{"formula": "orthorhombic Cl1 Se1 Tl3", "sg": "Cmcm", "xc": "r2SCAN+rVV10", "volume per atom [Å3/atom]": 32}
{"formula": "double perovskite Ca2MgWO6", "xc": "r2SCAN, of the electrons alone, at long wavelengths", "refractive index n": 2.020, "birefringence": 0.028}
{"formula": "trigonal Ga1 Li1 Zn1", "sg": "P3m1", "xc": "PBEsol", "calculated band gap [eV]": 0.0}
{"formula": "trigonal O2 Te1", "sg": "P3_221", "xc": "r2SCAN", "static dielectric constant ε0": 16, "lab value": "O2 Te1 (P41212): static permittivity = 23.4 (single crystal, 298 K)"}